First-principles data

niobium (Nb) (space group No. 229), antimony substitutional, on 1 of 54 sublattice sites | PBEsol (remark: doubtful) | substitution energy: -0.86 eV
Pd$_6$Sn$_2$Te (space group No. 189), palladium-site iron (13-fold site), on 1 of 18 sublattice sites | PBEsol (remark: doubtful) | substitution energy: 1.53 eV
Mg$_5$Zn (space group No. 155), zinc-site gallium, on 1 of 8 sublattice sites | HSE06 | substitution energy: -0.17 eV
AgInMg$_2$Se$_4$ (space group No. 8), silver-site copper, on 1 of 4 sublattice sites | optPBE-vdW (remark: doubtful: it includes the strain energy of another functional's geometry) | substitution energy: -0.10 eV
LaAu2ZnAl2 (space group C2/m), Cd substituting for Au, 1 in 8 | MACE-MPA-0 (machine-learned potential) | substitution energy: 1.27 eV
Ca$_2$IrRh$_3$ (space group No. 166), iridium-site manganese, on 1 of 4 sublattice sites | PET-OMat-S (machine-learned potential) | substitution energy: 0.27 eV
C$_3$HfMoTa$_2$ (space group No. 160), tantalum-site niobium (site 1 of 2), on 1 of 8 sublattice sites | PET-OMat-S (machine-learned potential) | substitution energy: 0.17 eV
IrNiV$_6$ (space group No. 200), iridium-site gold, on 1 of 4 sublattice sites | PET-OMat-S (machine-learned potential) | substitution energy: 1.77 eV
CdCu$_2$S$_2$Se$_2$Sn (space group No. 5), tin-site lead, on 1 of 4 sublattice sites | PBEsol | substitution energy: 0.74 eV
Mg2SiO4 (space group Cmc21), Cr substituting for Si, 1 in 6 | HSE06 | substitution energy: 2.54 eV
Al$_2$Pt$_4$ScY (space group No. 187), aluminum-site nickel, on 1 of 8 sublattice sites | SCAN+rVV10 (remark: doubtful: it includes the strain energy of another functional's geometry) | substitution energy: 2.36 eV
Co$_4$CuNb (space group No. 216), cobalt-site zinc, on 1 of 16 sublattice sites | optB88-vdW (remark: doubtful: it includes the strain energy of another functional's geometry) | substitution energy: 0.17 eV
Al$_8$CuRh$_2$ (space group No. 12), aluminum-site silicon (13-fold site), on 1 of 24 sublattice sites | r2SCAN | substitution energy: 0.37 eV
AgPd$_2$Sn (space group No. 123), palladium-site gold (next to 8 Pd and 4 Sn), on 1 of 16 sublattice sites | SG4 (remark: doubtful: it includes the strain energy of another functional's geometry) | substitution energy: 0.64 eV
LaNi6Si4 (space group P-6m2), In substituting for Si (9-fold site), 1 in 12 | HSE06 | substitution energy: 1.66 eV
3R-silver gallium oxide, silver-site vanadium, on 1 of 7 sublattice sites | SCAN+rVV10 (remark: doubtful: it includes the strain energy of another functional's geometry) | substitution energy: 0.01 eV
Cs$_3$H$_5$Pt (space group No. 127), cesium-site potassium (14-fold site), on 1 of 12 sublattice sites | r2SCAN | substitution energy: 0.32 eV
La4NiGa3 (space group Pmm2), Zr substituting for La (9-fold site), 1 in 16 | PBEsol | substitution energy: 0.43 eV
Nb$_2$Te (space group No. 129), tellurium-site iodine, on 1 of 8 sublattice sites | r2SCAN+SOC (remark: doubtful: it includes the strain energy of another functional's geometry) | substitution energy: 0.82 eV
AgCNO (space group No. 11), silver-site cadmium, on 1 of 8 sublattice sites | rVV10 (remark: doubtful: it relaxed to a cell whose proportions differ from the given one's by over 8%) | substitution energy: 0.20 eV
AgBaMg$_2$Zn (space group No. 107), silver-site gold, on 1 of 9 sublattice sites | PBEsol | substitution energy: -0.95 eV
IrNb (space group No. 51), iridium-site gallium (site 1 of 2), on 1 of 12 sublattice sites | PET-MAD-S 1.6 (machine-learned potential) | substitution energy: 0.82 eV
Ac$_2$BrH$_2$P (space group No. 164), bromine-site tellurium, on 1 of 4 sublattice sites | PET-MAD-S 1.6 (machine-learned potential) | substitution energy: 0.89 eV
Bi3Se4 (space group R-3m), Zr substituting for Bi (site 2 of 2), 1 in 12 | optB88-vdW (remark: doubtful: it includes the strain energy of another functional's geometry) | substitution energy: -1.75 eV